Simulation summary

With DFT-r2SCAN, we obtain for CaNiGa (space group Pnma) a Ca 3d projected DOS at the Fermi level (states/eV per Ca atom) of 0.33, a Ni 3d projected DOS at the Fermi level (states/eV per Ni atom) of 0.47, a Ga 4s projected DOS at the Fermi level (states/eV per Ga atom) of 0.031 and a Ga 4p projected DOS at the Fermi level (states/eV per Ga atom) of 0.60.